| Formula | Space group | Case | Functional | Result |
|---|---|---|---|---|
| Hf3Nb3Al6C10 | No. 156 | at 10 gigapascals | r²SCAN | lattice constant a 3.250 angstrom; unit cell dimension c 26.54 angstrom; mass per unit volume 7.497 g cm⁻³; ⟨d_NN⟩ 2.073 angstrom; average distance from the Nb site to its 6 nearest neighbors 2.299 angstrom |
| ordered W0.75Mo0.25O3 | No. 99 | under biaxial strain of +0.8% in the (001) plane | PBE | lattice constant a 5.391 angstrom; unit cell dimension c 7.977 angstrom; mass per unit volume 6.013 g cm⁻³; ⟨d_NN⟩ 1.839 angstrom; distance from tungsten to the closest atom in its first coordination shell 1.755 angstrom; distance from tungsten to the furthest atom in its first coordination sphere 1.927 angstrom |
| TiMoN2 | No. 174 | ε_[11-20] = +2%, uniaxial | r²SCAN | lattice constant a 5.072 angstrom; unit cell dimension c 5.647 angstrom; mass per unit volume 6.709 g cm⁻³; ⟨d_NN⟩ 2.011 angstrom; distance from titanium to the closest atom in its first coordination shell 1.953 angstrom; distance from titanium to the furthest atom in its first coordination sphere 2.143 angstrom |
| CuAu-ordered GaAs0.5Sb0.5 | - | - | PBE | lattice constant a 4.237 angstrom; unit cell dimension c 5.988 angstrom; mass per unit volume 5.193 g cm⁻³; ⟨d_NN⟩ 2.566 angstrom |